Pnnm Pd2B(010) on Fm-3m TiN(100); r2SCAN+rVV10; work of separation W_sep 1.55 J/m2; minimum interfacial distance 2.12 Å; work function difference (film minus the substrate) 1.76 eV
F-43m BP(110) on F-43m ZnS(110); r2SCAN+rVV10; work of separation W_sep 1.02 J/m2; minimum interfacial distance 1.93 Å; interfacial dipole 0.889 eV
cubic AlP (110) with a bcc Nb (110) overlayer; r2SCAN+rVV10 (remark: this method failed a lab check: work of separation); work of separation W_sep 2.77 J/m2
trigonal CaZn2As2 (0001) with a γ′-Cu3Al (021) overlayer, lattice match 2; r2SCAN+rVV10 (remark: this method failed a lab check: work of separation); work of separation W_sep 1.36 J/m2
P6/mmm ZrB2(0001) on P42/nmc Nb4O5(100); r2SCAN+rVV10; work of separation W_sep 4.49 J/m2; minimum interfacial distance 2.16 Å; work function difference (film minus the substrate) 1.86 eV
cubic AlAs (110) with a tetragonal CoPt (100) overlayer, lattice match 2; r2SCAN+rVV10 (remark: this method failed a lab check: work of separation); work of separation W_sep 2.73 J/m2
Im-3m Ta(110) on Pna21 BeSiN2(010); r2SCAN+rVV10 (remark: this method failed a lab check: work of separation); work of separation W_sep 3.20 J/m2
stannite Cu2CdGeTe4 (001) with a monoclinic Ir4Si5 (001) overlayer; r2SCAN+rVV10 (remark: this method failed a lab check: work of separation); work of separation W_sep 1.22 J/m2
cubic AlSb (110) with a cubic PtSn2 (110) overlayer; r2SCAN+rVV10 (remark: this method failed a lab check: work of separation); work of separation W_sep 1.06 J/m2
I41/amd TaBO4(100) on Fd-3m Ge(110); r2SCAN+rVV10; work of separation W_sep 1.30 J/m2; minimum interfacial distance 1.90 Å; interfacial dipole 0.372 eV
orthorhombic SrSn (111) with a body-centered tetragonal In (001) overlayer, lattice match 4; r2SCAN+rVV10; work of separation W_sep 0.995 J/m2; minimum interfacial distance 2.99 Å; work function difference (film minus the substrate) 0.567 eV
fcc Cu (111) with a cubic LaZn (111) overlayer, lattice match 4; r2SCAN+rVV10; work of separation W_sep 2.72 J/m2; minimum interfacial distance 2.46 Å; work function difference (film minus the substrate) -1.24 eV